Calculated properties

tetragonal SnPd2SrP (I4mm) | r²SCAN | volume: 20.6 Å³/atom
orthorhombic ZnNiCa (Imma), same cell size and shape as CaNiAu | r²SCAN+rVV10 | computed band gap: 0.00 eV
ZnHfO3 (R3c), +1.5% uniaxial strain along [1-100] | r²SCAN | computed band gap: 4.16 eV
rhombohedral Al2CO (R-3m) | r²SCAN | lowest optical phonon at the zone centre (negative if imaginary): 154.5 cm⁻¹
Mg3NCl2I (Pm) | HSE06 | computed smallest direct gap: 3.267 eV
orthorhombic NbTaHf (Imma) | PBEsol+DMFT | largest lasting moment of a d shell in the paramagnet: 0.147 μB | largest instantaneous moment of a d shell: 1.736 μB | mass enhancement of the quasiparticles: 1.033
Li2CdGeS3Se (Cm) | LC-ωPBE | computed smallest direct gap: 7.956 eV
monoclinic MnTa2 (P2_1/m) | r²SCAN | computed band gap: 0.00 eV
Zn2GaAl2 (P2/m) | PBEsol (remark: doubtful: it relaxed to a cell whose proportions differ from the given one's by over 8%) | density of states within about 0.2 eV of the Fermi level: 0.325 states/eV per atom | Drude plasma energy (mean over directions): 10.16 eV | resistivity times mean free path, ρλ (mean over directions): 6.841 10⁻¹⁶ Ω m²
trigonal WGa2Ba3O9 (P-3m1) | PBEsol (remark: without LO-TO splitting) | top optical phonon: 781 cm-1
orthorhombic B3NP2 (Imm2) | HSE06 | computed smallest direct gap: 1.855 eV
triclinic Al2Cd2ZnTe6 (P1) | PBEsol (remark: without LO-TO splitting) | top optical phonon: 306 cm-1
monoclinic Sc4SiSeS2 (P2/m) | HSE06 (remark: doubtful: it includes the strain energy of another functional's geometry) | energy of formation: -1.70 eV/atom
tetragonal HgCuInSiS4 (I-4) | r²SCAN+SOC | energy of formation: -0.38 eV/atom
tetragonal Al4NP2Sb (P-4m2), +1.6% equibiaxial strain in (110), other strain components zero | HSE06 | mean distance to the nearest neighbour: 2.290 Å | shortest distance from P to its first shell of neighbours: 2.372 Å | longest distance from P to its first shell of neighbours: 2.374 Å
cubic AgFr2AsCl6 (Fm-3m) | HSE06 | computed band gap: 2.19 eV
orthorhombic GaB4As4Sb (Imm2) | r²SCAN+SOC | energy of formation: 0.03 eV/atom
tetragonal CaKP (P4/nmm) | r²SCAN | volume: 31.4 Å³/atom
TaRhP (P-62m) | HSE06 (remark: doubtful: it includes the strain energy of another functional's geometry) | energy of formation: -1.00 eV/atom
tetragonal Na2RbCsS2 (P4mm) | AM05 | mean electron mass: 0.28 m_e
tetragonal Ga4AsPSb2 (I-4), uniaxial strain ∥ [100]: +0.5% | HSE06 | volume: 25.1 Å³/atom
Sc2S2Te (Immm), +1.5% biaxial strain in the (100) plane | HSE06 | computed smallest direct gap: 2.173 eV
trigonal GaIn2Sb3 (P3m1) | PBEsol | elastic constant C44: 19.92 GPa | Poisson's ratio (Hill average): 0.291 | Vickers hardness (empirical estimate): 3.275 GPa | longitudinal speed of sound in a polycrystal: 3.611 km/s | transverse speed of sound in a polycrystal: 1.962 km/s | elastic Debye temperature: 203.9 K
monoclinic Mn2PbI6 (C2/m) | rVV10 | volume: 37.1 Å³/atom
monoclinic HgZnO2 (C2/c), -3% equibiaxial strain in (001) | DD-PBE0 | computed band gap: 2.22 eV
rhombohedral Li2RbSbBr6 (R-3), +1.6% equibiaxial strain in (0001) | r²SCAN | energy relative to the unstrained cell: 1.784 meV/atom | mean in-plane stress, positive in tension: 0.501 GPa
tetragonal WVZr (P4/nmm) | PBEsol | phonon-limited resistivity at 300 K: 44.1 μΩ cm
Sn4SSe2Te (Cmmm) | HISS | computed band gap: 0.00 eV
tetragonal CuMn2Ge (P4/mmm) | HSEsol (remark: doubtful: it relaxed to a cell whose proportions differ from the given one's by over 8%) | density of states within about 0.2 eV of the Fermi level: 0.213 states/eV per atom | spin polarisation near the Fermi level: 12.04 % | shear modulus (Hill average): 50.58 GPa | Young's modulus (Hill average): 128.0 GPa | elastic constant C11: 150.0 GPa | elastic constant C12: 34.30 GPa
tetragonal Al2NbNi (P4/mmm) | r²SCAN | elastic constant C13: 115.8 GPa | elastic constant C33: 241.6 GPa | elastic constant C44: 118.3 GPa | Poisson's ratio (Hill average): 0.263 | longitudinal speed of sound in a polycrystal: 6.866 km/s | transverse speed of sound in a polycrystal: 3.894 km/s
Ta3W2Ru (P4/mmm) | WC | computed band gap: 0.00 eV
trigonal InSrP (P3m1), same cell size and shape as SrInAs | r²SCAN | mean distance to the nearest neighbour: 2.877 Å | mean distance from the P site to its 6 nearest neighbours: 2.919 Å